DFT results

crystal  symmetry  theory  result
NaLaGeSe4  P21  r2SCAN+rVV10  volume 27.1 Å³ per atom
Tl<sub>4</sub>V<sub>2</sub>O<sub>7</sub>  #164  HSE06  calculated least direct gap 3.29 eV